DFT results

Formula	Space group	Case	Method	Remark	Magnetic moment [μB/atom]
rhombohedral Ta7Fe6(10-11) surface	R-3m, No. 166	8.4 Å film	DFT (PBEsol)	-	0.63
tetragonal Co4NiIn5(110) surface	P4/mmm, No. 123	4.4 Å film	hybrid DFT (HSE06)	-	0.75
orthorhombic CoNiSi(110) surface	Pnma, No. 62	8.8 Å film	HSE03	-	0.54
tetragonal NpAsS(100) surface	P4/nmm, No. 129	3.8 Å film	DFT (PBEsol)	-	1.29
tetragonal Fe3Pt(100) surface	I4/mmm, No. 139	7.3 Å film	DFT (r2SCAN)	-	2.39
RuTlTeO6	P312	(11-20) surface, 7.9 Å film	HISS	-	0.04
triclinic Ni12AlAgCu2	P-1, No. 2	-	DFT (r2SCAN)	-	0.42
tetragonal Sc5MnCu4	P4/mmm, No. 123	-	DFT (LDA)	doubtful: the run may have ended in a false, metastable or unconverged electronic or spin state	0.00
trigonal CrWCN(11-20) surface	P3m1, No. 156	4.2 Å film	SCAN+rVV10	-	0.25
hexagonal TaMnGe	P-62m, No. 189	-	DFT (PBEsol)	-	0.22
cubic VMnAl2(110) surface	F-43m, No. 216	16.6 Å film	DFT (LDA)	-	0.10
tetragonal Hf5Mn4Ga	P4/mmm, No. 123	-	DFT (PBEsol)	-	0.16
RuCu	-	(11-20) film, about 8 Å thick, with Mn for the outermost Ru	DFT (LDA)	-	0.61
TiMnSb	P4/nmm	(100) surface, 8.1 Å film	DFT (PBEsol)	-	0.22
RuCo4Ni2	I4mm	-	DFT (PBEsol)	-	0.98
Li2NiO2	-	(0001) thin film, about 10 Å thick, with Ag for the outermost Li	DFT (PBEsol)	-	0.32
orthorhombic CrWTiHf2N5	Imm2, No. 44	-	DFT (r2SCAN)	doubtful	0.21
orthorhombic Fe2HfSi2	Pbcm, No. 57	-	PBEsol+SOC	-	0.18
tetragonal ScMnGe(001) surface	I4/mmm, No. 139	6.7 Å film	DFT (PBEsol)	-	0.52
IrCo	R-3m	(0001) surface, 8.3 Å film	DFT (r2SCAN)	-	1.43
rhombohedral ScRu2CoGa4(11-20) surface	R-3m, No. 166	4.2 Å film	DFT (r2SCAN)	-	0.23
monoclinic Cs4CrSe3S	Cm, No. 8	-	hybrid DFT (HSE06)	-	0.22
CoPtNiAl	R3m	(11-20) surface, 8.1 Å film	DFT (r2SCAN)	-	0.61
tetragonal Co3Ag2Cu2(100) surface	I4mm, No. 107	5.3 Å film	hybrid DFT (HSE06)	-	0.90